First-principles data

Calculations on a (010)-oriented Al2Ba3Si2 surface (Immm) (5.1-Å-thick slab) with DFT (r2SCAN) yield a density of states within about 0.2 eV of the Fermi level of 0.954 states/eV per atom. Calculations on a (001) film of In5Ag2 (~7 Å slab cut parallel to {210} of the cubic parent structure, with Au occupying the outermost In sites) with RPBE (remark: doubtful) yield a density of states within about 0.2 eV of the Fermi level of 0.354 states/eV per atom. With rev-vdW-DF2, we obtain for a (110) film of TaNbTc2 (about 9 Å thick) a density of states within about 0.2 eV of the Fermi level of 0.812 states/eV per atom. Calculations on a (100)-oriented Al9NbTa2 surface (C2/m) (4.2-Å-thick slab) with DFT (LDA) yield a density of states within about 0.2 eV of the Fermi level of 1.139 states/eV per atom.